Calculated properties

formula & symmetry & measured & functional & remark & result \\
\hline
Ba2SrAs2 & P-3m1, no. 164 & - & LDA & - & polycrystalline shear modulus in the Voigt-Reuss-Hill approximation 14.44 GPa; Hill-averaged Young's modulus 38.34 GPa; single-crystal elastic constant C11 59.27 GPa; single-crystal elastic constant C12 34.24 GPa; single-crystal elastic constant C13 23.67 GPa; single-crystal elastic constant C33 54.77 GPa \\
Fe5Al2 & R-3m, no. 166 & - & EAM (force field) & - & polycrystalline shear modulus in the Voigt-Reuss-Hill approximation 70.05 GPa; Hill-averaged Young's modulus 180.6 GPa; single-crystal elastic constant C11 244.0 GPa; single-crystal elastic constant C12 98.16 GPa; single-crystal elastic constant C13 82.51 GPa; single-crystal elastic constant C33 267.7 GPa \\
Ba2ScAgO4 & P4/mmm, no. 123 & - & MACE-MPA-0 (machine-learned potential) & - & polycrystalline shear modulus in the Voigt-Reuss-Hill approximation 28.66 GPa; Hill-averaged Young's modulus 76.88 GPa; single-crystal elastic constant C11 152.6 GPa; single-crystal elastic constant C12 45.48 GPa; single-crystal elastic constant C13 40.52 GPa; single-crystal elastic constant C33 168.9 GPa \\
Sb3AlN3As & Pm, no. 6 & - & PET-MAD-S 1.6 (machine-learned potential) & - & polycrystalline shear modulus in the Voigt-Reuss-Hill approximation 15.72 GPa; Hill-averaged Young's modulus 42.12 GPa; Poisson's ratio (Hill) 0.340; isotropic aggregate V_P 3.443 km/s; isotropic aggregate V_S 1.695 km/s; Debye temperature (elastic) 211.2 K \\
PbGaAlTe4 & P4/nbm, no. 125 & - & LDA & - & polycrystalline shear modulus in the Voigt-Reuss-Hill approximation 17.95 GPa; Hill-averaged Young's modulus 45.93 GPa; single-crystal elastic constant C11 47.19 GPa; single-crystal elastic constant C12 30.19 GPa; single-crystal elastic constant C13 20.07 GPa \\
GaAl2As3 & Immm, no. 71 & - & PET-OMAD-S (machine-learned potential) & - & polycrystalline shear modulus in the Voigt-Reuss-Hill approximation 26.49 GPa; Hill-averaged Young's modulus 71.37 GPa; Poisson's ratio (Hill) 0.347; isotropic aggregate V_P 4.628 km/s; isotropic aggregate V_S 2.241 km/s; Debye temperature (elastic) 284.6 K \\
V2RhC & P63/mmc & - & MACE-MPA-0 (machine-learned potential) & - & polycrystalline shear modulus in the Voigt-Reuss-Hill approximation 79.98 GPa; Hill-averaged Young's modulus 211.6 GPa; single-crystal elastic constant C11 324.3 GPa; single-crystal elastic constant C12 137.6 GPa; single-crystal elastic constant C13 131.7 GPa; single-crystal elastic constant C33 342.3 GPa \\
AlScO3 & P21/m & AlScO3 (perovskite, Pnma): shear modulus 140 GPa (isotropic aggregate), longitudinal speed of sound 10.08 km/s (isotropic aggregate value), transverse speed of sound 5.72 km/s (isotropic aggregate value) & PBEsol & - & polycrystalline shear modulus in the Voigt-Reuss-Hill approximation 77.80 GPa; Hill-averaged Young's modulus 197.8 GPa; Poisson's ratio (Hill) 0.271; isotropic aggregate V_P 8.122 km/s; isotropic aggregate V_S 4.551 km/s \\
HgZn3SeTe3 & P3m1, no. 156 & - & PET-OMat-S (machine-learned potential) & - & polycrystalline shear modulus in the Voigt-Reuss-Hill approximation 17.90 GPa; Hill-averaged Young's modulus 46.89 GPa; single-crystal elastic constant C11 63.22 GPa; single-crystal elastic constant C12 30.35 GPa; single-crystal elastic constant C13 25.51 GPa; single-crystal elastic constant C33 81.77 GPa \\
ZnSiSb2 & I-42d & - & PET-MAD-S 1.6 (machine-learned potential) & - & polycrystalline shear modulus in the Voigt-Reuss-Hill approximation 30.67 GPa; Hill-averaged Young's modulus 77.70 GPa; single-crystal elastic constant C11 82.55 GPa; single-crystal elastic constant C12 41.74 GPa; single-crystal elastic constant C13 41.98 GPa; single-crystal elastic constant C33 82.96 GPa \\
SrBrCl & F-43m & - & r2SCAN & - & polycrystalline shear modulus in the Voigt-Reuss-Hill approximation 10.70 GPa; Hill-averaged Young's modulus 29.07 GPa; highest Γ-point phonon frequency of the simulation cell 168.5 cm-1; ΔE_mix vs. Fm-3m SrCl2 and Fm-3m SrBr2 16.23 meV/atom; Poisson's ratio (Hill) 0.358; isotropic aggregate V_P 3.671 km/s \\
ZrCuPdAu & Pmmm & - & MACE-MPA-0 (machine-learned potential) & doubtful: it relaxed to a cell whose proportions differ from the given one's by over 8% & polycrystalline shear modulus in the Voigt-Reuss-Hill approximation 24.67 GPa; Hill-averaged Young's modulus 69.51 GPa; Poisson's ratio (Hill) 0.409; isotropic aggregate V_P 3.764 km/s; isotropic aggregate V_S 1.478 km/s; Debye temperature (elastic) 194.6 K \\